SOGGA run on MgLa2Pt3Zn4 in P-4m2, neutral Zn interstitial, 30-atom cell finished: electronic density of states near the Fermi level (within about 0.4 eV) = 0.515 states/eV per atom
GGA-PBEsol run on orthorhombic Ti4Mn3Rh in Pmmm, #47, copper on the manganese site (site 1 of 2), 1-in-12 replacement finished: electronic density of states near the Fermi level (within about 0.4 eV) = 0.812 states/eV per atom, degree of spin polarisation around EF = -9.39 %, total spin moment ms of the cell = 1.172 μB, maximum spin magnetic moment on a single atom = 0.212 μB
DFT-LDA run on Ca2AgZn3Sn4 in C222, Pb substituting for Sn (site 2 of 3), 1 in 12 finished: electronic density of states near the Fermi level (within about 0.4 eV) = 0.238 states/eV per atom
GGA-PBEsol run on orthorhombic Mg5Zn in Pmmm, #47 finished: electronic density of states near the Fermi level (within about 0.4 eV) = 0.392 states/eV per atom